Calculated properties

Formula & Symmetry & System & Functional & Remark & Formation energy [eV] \\
\hline
Sn$_2$Ge$_3$ & I4$_1$, no. 80 & neutral tin on the germanium site (next to 3 Ge and 1 Sn), 30-atom cell, Sn-rich & hybrid DFT (HSE06) & doubtful: it includes the strain energy of another functional's geometry & 0.1 \\
Ni2AuCu & I-4m2 & neutral Ni vacancy (site 1 of 2), 32-atom cell, from the pure elements & SevenNet-0 (machine-learned potential) & - & 0.6 \\
Hf3GaN2 & P63/mmc & neutral B interstitial, 48-atom cell, from the pure elements & DFT (r2SCAN) & - & 0.3 \\
HgTl$_2$SnI$_4$ & C2/m, no. 12 & neutral iodine interstitial, 24-atom cell, from the pure elements & DFT (r2SCAN) & - & 0.1 \\
B2NP & P-4m2 & neutral P-on-N antisite, 64-atom cell, from the pure elements & MACE-MPA-0 (machine-learned potential) & doubtful: it relaxed to a cell whose proportions differ from the given one's by over 8% & 2.2 \\
ScZrSnC & P$\bar{6}$m2, no. 187 & neutral scandium on the zirconium site, 32-atom cell, from the pure elements & PET-OMAD-S (machine-learned potential) & - & 0.3 \\
Ti$_2$MnIr$_2$CoAl$_2$ & P$\bar{4}$m2, no. 115 & neutral titanium monovacancy, 32-atom cell, from the pure elements & DFT (PBEsol) & - & 4.1 \\
PtPd9Ag2 & P4/mmm & neutral Ag-on-Pd antisite (site 2 of 4), 24-atom cell, from the pure elements & PET-OMat-S (machine-learned potential) & - & -0.1 \\
Nb$_5$S$_2$ & P$\bar{1}$, no. 2 & neutral sulfur on the niobium site (13-fold site), 28-atom cell, Nb-rich & DFT (PBEsol) & - & 2.5 \\
SrAgAl$_6$ & P4/mmm, no. 123 & neutral aluminum monovacancy (5-fold site), 32-atom cell, from the pure elements & DFT (r2SCAN) & - & 1.3 \\
ZrTi$_5$C$_6$ & C2/m, no. 12 & neutral titanium monovacancy (site 2 of 3), 36-atom cell, from the pure elements & hybrid DFT (HSE06) & doubtful: it includes the strain energy of another functional's geometry & 10.0 \\
MgZn$_7$S$_4$Se$_4$ & P3m1, no. 156 & neutral sulfur monovacancy (site 1 of 4), 48-atom cell, from the pure elements & DFT (r2SCAN) & - & 4.2 \\
BaMgO$_2$ & P3$_1$21, no. 152 & neutral oxygen monovacancy, 36-atom cell, from the pure elements & DFT (PBEsol) & - & 5.9 \\
Mg$_3$Ag$_{12}$Al & P4/mmm, no. 123 & neutral magnesium monovacancy (site 2 of 2), 32-atom cell, from the pure elements & DFT (PBEsol) & - & 1.6 \\
SrMg$_4$Ge$_3$ & P4/mmm, no. 123 & neutral germanium monovacancy (5-fold site), 32-atom cell, from the pure elements & r2SCAN+SOC & doubtful: it includes the strain energy of another functional's geometry & 1.9 \\
Zr$_3$Ni$_8$Al & Cm, no. 8 & neutral zirconium monovacancy (next to 3 Al, 12 Ni and 1 Zr), 36-atom cell, from the pure elements & hybrid DFT (HSE06) & doubtful: it includes the strain energy of another functional's geometry & 1.6 \\
Si2CGe & Pm & neutral Si vacancy (site 8 of 8), 32-atom cell, from the pure elements & MACE-MPA-0 (machine-learned potential) & doubtful: it relaxed to a cell whose proportions differ from the given one's by over 8% & 0.8 \\
Pt7Cu4 & P-1 & neutral Cu vacancy (site 1 of 2), 33-atom cell, Cu-rich & SevenNet-0 (machine-learned potential) & - & 1.1 \\
CdHgZn2Se4 & Pm & neutral Se vacancy (next to 1 Cd, 2 Hg and 1 Zn), 32-atom cell, from the pure elements & SevenNet-0+D3(BJ) (machine-learned potential) & - & 1.1 \\
Ba$_3$Hf$_2$VO$_9$ & P$\bar{3}$m1, no. 164 & neutral hafnium interstitial, 30-atom cell, from the pure elements & SOGGA & doubtful: it includes the strain energy of another functional's geometry & 4.4 \\
MgCd$_3$Se$_2$Te$_2$ & P3m1, no. 156 & neutral magnesium monovacancy (next to 3 Se and 1 Te), 48-atom cell, from the pure elements & optPBE-vdW & doubtful: it includes the strain energy of another functional's geometry & 4.2 \\
InGa$_3$Sb$_4$ & P3m1, no. 156 & neutral antimony monovacancy (site 4 of 4), 32-atom cell, from the pure elements & PET-OMat-S (machine-learned potential) & - & 1.7 \\
Zr$_5$AgIn$_3$ & P6$_3$/mcm, no. 193 & neutral indium on the silver site, 36-atom cell, from the pure elements & BLYP & doubtful: it includes the strain energy of another functional's geometry & -0.2 \\
YTiIr2Al & I-4m2 & neutral Ir vacancy, 25-atom cell, from the pure elements & DFT (r2SCAN) & - & 3.2 \\
SrCa$_2$Ag$_9$ & C2/m, no. 12 & neutral calcium on the silver site (site 1 of 3), 36-atom cell, from the pure elements & DFT (PBEsol) & - & 0.9 \\
RuIr$_3$Co$_3$ & P6$_3$/m, no. 176 & neutral cobalt monovacancy, 28-atom cell, from the pure elements & PET-OMat-S (machine-learned potential) & - & 1.7 \\
HfTaS2Se2 & P3m1 & neutral S-on-Se antisite (next to 3 Hf), 24-atom cell, from the pure elements & rVV10 & - & -0.7 \\
Ti$_3$Se$_5$ & P$\bar{1}$, no. 2 & neutral titanium monovacancy (site 4 of 4), 32-atom cell, Ti-rich & r2SCAN+SOC & doubtful: it includes the strain energy of another functional's geometry & 3.5 \\
GaAl$_5$P$_2$As$_4$ & P3m1, no. 156 & neutral aluminum monovacancy (site 2 of 5), 48-atom cell, from the pure elements & WC & doubtful: it includes the strain energy of another functional's geometry & 3.9 \\
Mg$_2$FeH$_6$ & Fm$\bar{3}$m, no. 225 & neutral iron monovacancy, 36-atom cell, from the pure elements & MACE-MPA-0 (machine-learned potential) & - & 4.9 \\
Ti$_3$B$_2$ & P4/mbm, no. 127 & neutral boron monovacancy, 30-atom cell, B-rich & SevenNet-l3i5 (machine-learned potential) & - & 2.8 \\
In4As3Sb & P1 & neutral O interstitial, 32-atom cell, from the pure elements & DFT (r2SCAN) & - & -1.0 \\